GaAl6NAs6 in Cm, +2.4% uniaxial strain along [100] by GGA-PBEsol -> cell volume per atom 20.7 Å³/atom